- melilite-type Nd2Be2GeO7, (2 1 1) surface plane: r2SCAN E_surf 1.48 J m-2